ωB97M-V//ωB97X-D3(BJ) gives the unimolecular decomposition NSi2H6⁻ → SiH3 + SiH3N⁻ in vacuum (parent molecule: disilylaminyl radical) (remark: not checked against measurements) a dissociation energy at 0 K of 5.44 eV.